DFT results

crystal & space group & functional & result \\
\hline
FeCl$_{2}$ & C2/m & r²SCAN+U+rVV10 & in-plane effective electron mass m*$_{e}$,∥ 1.5 m₀; DOS effective mass m$_{d}$* of the conduction band 3.8 m₀; effective density of states in the conduction band at 300 K 1.9e+20 per cm³; energy separation to the next conduction band of the same spin 0.93 eV; hole mass 7.5 m₀; intralayer hole effective mass 5.0 m₀ \\
Lu$_{5}$Pb$_{3}$ & P6$_{3}$/mcm & r²SCAN & imaginary part of the interband dielectric function at 0.5 eV 24; imaginary part of the interband dielectric function at 0.75 eV 21; imaginary part of the interband dielectric function at 1 eV 20; imaginary part of the interband dielectric function at 1.25 eV 19; imaginary part of the interband dielectric function at 1.5 eV 17; imaginary part of the interband dielectric function at 2 eV 25 \\
La$_{2}$Rh$_{3}$GaGe$_{4}$ & P$\bar{4}$m2 & r²SCAN & ΔH$_{f}$ -0.83 eV per atom \\
Ac$_{3}$Ta$_{2}$O$_{2}$N$_{5}$ & I4/mmm & r²SCAN & ΔE$_{hull}$ 0.0 meV per atom; cohesive energy 6.80 eV per atom; mass density 10.56 g cm⁻³; E$_{form}$ (SOC) -2.119 eV per atom \\
CmOCl & P4/nmm & r²SCAN shifted to the HSE06 gap & ordinary index n$_{o}$ at 589 nm (E ⊥ c) 2.08; n$_{c}$(589 nm) 2.04 \\
Co$_{3}$GaC & Pm$\bar{3}$m & r²SCAN & 11 component of the elastic stiffness tensor in Voigt notation 421 GPa; 12 component of the elastic stiffness tensor in Voigt notation 120 GPa; 44 component of the elastic stiffness tensor in Voigt notation 88.5 GPa \\
MgV$_{3}$I$_{8}$ & C2/m & r²SCAN+U+rVV10 & ΔE$_{hull}$ 0.0 meV per atom; mass density 4.99 g cm⁻³; E$_{form}$ (SOC) -0.867 eV per atom \\
Ca$_{2}$RuP$_{4}$ & Pbca & HSE & calculated smallest direct gap 1.04 eV; calculated band gap in the presence of spin-orbit coupling 0.99 eV \\
C3H5F5O2S & P21/c & r²SCAN+rVV10 & average atomic basin volume of carbon from Bader analysis 7.2 Å3; average atomic basin volume of hydrogen from Bader analysis 4.7 Å3; average atomic basin volume of oxygen from Bader analysis 15.8 Å3; average atomic basin volume of sulfur from Bader analysis 4.3 Å3; average atomic basin volume of fluorine from Bader analysis 13.8 Å3 \\
Ti6Ni7Al16 & Fm-3m & r²SCAN & Ti 3d contribution to N(E$_{F}$) in states per eV per Ti atom 0.76; Ni 3d contribution to N(E$_{F}$) in states per eV per Ni atom 0.21; Al 3p contribution to N(E$_{F}$) in states per eV per Al atom 0.19 \\
Co$_{5}$Pt$_{2}$ & C2/m & r²SCAN & average atomic basin volume of cobalt from Bader analysis 10.4 Å3; average atomic basin volume of platinum from Bader analysis 17.0 Å3 \\
Y$_{6}$P$_{5}$Se & C2/m & r²SCAN & CIE L* 65; CIELAB a* (+ red, − green) -1; yellowness (b*) 0.00; chroma C* 1 \\
CaAgBi & P$\bar{6}$2m & r²SCAN+rVV10 & real part of the relative permittivity at 633 nm 24; ε$_{2}$ at 633 nm 17 \\
Nb4AuC2 & Cmcm & r²SCAN & atomic volume 14.5 Å³ per atom \\
Li$_{2}$FeV(PO$_{4}$)$_{2}$F$_{2}$ & P$\bar{1}$ & r²SCAN+U shifted to the HSE06 gap & 589 nm refractive index for polarization 19° off the c-axis 1.72; refractive index at 589 nm for light polarized at 9° to b 1.80; index of refraction at 34° to the a-axis for a wavelength of 589 nm 1.81 \\
AgInGa$_{2}$Br$_{8}$ & P$\bar{3}$ & r²SCAN+rVV10 & electric field gradient (EFG) V$_{zz}$ at silver nuclei -1.43 ×10²¹ V/m²; electric field gradient asymmetry η at the silver nucleus 0.00; electric field gradient (EFG) V$_{zz}$ at indium nuclei -0.115 ×10²¹ V/m²; electric field gradient asymmetry η at the indium nucleus 0.00; magnitude of the In quadrupole coupling constant 2.16 MHz; position of the highest-frequency peak in the indium NQR spectrum 0.359 MHz \\
LiLaGe2 & Pnma & r²SCAN & CIE L* 73; CIELAB a* (+ red, − green) 1; yellowness (b*) -3; chroma C* 3 \\
LiCaCoH6 & F-43m & HSE & calculated band gap 4.49 eV \\
Ca$_{2}$ZnGe$_{2}$ & C2/m & r²SCAN & modulus of rigidity 40.9 GPa; Young's modulus 98.7 GPa; ν 0.21; mass density 4.37 g cm⁻³; inverse volume compressibility 55.9 GPa; universal anisotropy factor A$_{U}$ 0.11 \\
Rb$_{2}$SiTe$_{3}$ & C2/m & r²SCAN+rVV10 shifted to the HSE06 gap & calculated excess of the optical onset over the energy gap 0.64 eV; E$_{onset}$ (direct absorption, α = 10/μm) 3.19 eV; α at 589 nm (direct transitions only) 0.88 per μm; limiting efficiency of a 0.5-micrometre-thick solar cell based on the direct absorption spectrum 14.2 % \\
Mg$_{5}$Sn$_{2}$ & Ibam & r²SCAN & reflectivity at 450 nm 70 %; reflectivity at 550 nm 70 %; reflectivity at 633 nm 67 %; reflectivity at 650 nm 66 % \\
HgBeS$_{2}$ & P$\bar{4}$m2 & r²SCAN & ΔH$_{f}$ -0.63 eV per atom \\
Au$_{2}$SbSe & Cm & r²SCAN & density of states at the Fermi level 0.27 per eV per atom \\
KTlFeBr$_{5}$ & C2/c & r²SCAN+U+rVV10 & electric field gradient (EFG) V$_{zz}$ at iron nuclei 2.70 ×10²¹ V/m²; electric field gradient asymmetry η at the iron nucleus 0.53 \\